CaPd2Ga in R-3m
functional: r2SCAN
enthalpy of formation: -0.7 eV/atom